Computed values

At the HSEsol level, the (0001) surface of Ir2Rh in P-3m1 (6.6 Å film) shows a work function of 5.42 eV.